SrIrSi2Ge [#42]; rMS-RPBEl (remark: doubtful: it includes the strain energy of another functional's geometry); mixing energy relative to SrIrGe3 and SrIrSi3 in the I4mm structure: -4.740 meV per atom
Sr2Ir2Si5Ge [#38]; DFT-LDA (remark: doubtful: it includes the strain energy of another functional's geometry); mixing energy relative to SrIrGe3 and SrIrSi3 in the I4mm structure: -7.957 meV per atom